HSE12 gives Ta3HfW2 in P4/mmm a density of states within about 0.2 eV of the Fermi level of 0.756 states/eV per atom. HSE06 gives ScPo in P6$_{3}$/mmc a density of states within about 0.2 eV of the Fermi level of 0.533 states/eV per atom. r2SCAN predicts that In$_{2}$SnSTe$_{2}$ in P3m1 has a density of states within about 0.2 eV of the Fermi level of 0.257 states/eV per atom. HISS gives Sc$_{3}$ZnC in P6$_{3}$/m a density of states within about 0.2 eV of the Fermi level of 0.529 states/eV per atom. PBEsol+SOC predicts that CrNiO$_{3}$ in R-3 has a density of states within about 0.2 eV of the Fermi level of 0.601 states/eV per atom, a largest spin moment on one atom of 1.767 μB and a largest orbital moment on one atom, in size of 0.125 μB. optB88-vdW predicts that Sc$_{2}$N in R-3m has a density of states within about 0.2 eV of the Fermi level of 0.691 states/eV per atom, a mean Fermi velocity of 2.924 10⁵ m/s, a Drude plasma energy (mean over directions) of 3.501 eV, a Drude plasma energy (in the basal plane) of 4.054 eV, a Drude plasma energy (along c) of 1.977 eV and a resistivity times mean free path, ρλ (mean over directions) of 13.17 10⁻¹⁶ Ω m². optB86b-vdW gives Zr2SbS in R3m a density of states within about 0.2 eV of the Fermi level of 0.602 states/eV per atom and a mean Fermi velocity of 4.810 10⁵ m/s. PBEsol gives Hf2AlC in R3m a density of states within about 0.2 eV of the Fermi level of 0.294 states/eV per atom, a mean Fermi velocity of 5.306 10⁵ m/s, a shear modulus (Hill average) of 105.9 GPa, a Young's modulus (Hill average) of 254.5 GPa, an elastic constant C11 of 298.3 GPa and an elastic constant C12 of 70.02 GPa. PBEsol predicts that WNi$_{6}$Zn in P4/mmm ((001) biaxial strain, ε$_{∥}$ = +2%, ε$_{⊥}$ = 0) has a density of states within about 0.2 eV of the Fermi level of 0.305 states/eV per atom, an energy relative to the unstrained cell of 13.60 meV/atom and a mean in-plane stress, positive in tension of 9.242 GPa. WC gives InTe-II (strained +4.5% in shear between [001] and [110]) a density of states within about 0.2 eV of the Fermi level of 0.487 states/eV per atom and a mean Fermi velocity of 9.539 10⁵ m/s. rSCAN predicts that alpha-Sn has a density of states within about 0.2 eV of the Fermi level of 0.030 states/eV per atom. HSE06 predicts that Ti$_{4}$BN$_{3}$ in Pm-3m has a density of states within about 0.2 eV of the Fermi level of 0.282 states/eV per atom.